Ti<sub>6</sub>Mo<sub>2</sub>SiC<sub>3</sub> [C2, No. 5], neutral V<sub>Mo</sub> defect, 24-atom supercell, elemental reference states; DFT (PBEsol); formation enthalpy: 0.28 eV
FeCoSn<sub>4</sub> [I422, No. 97], neutral Sn<sub>Fe</sub> defect, 24-atom supercell, elemental reference states; BEEF-vdW (remark: doubtful: it includes the strain energy of another functional's geometry); formation enthalpy: 2.15 eV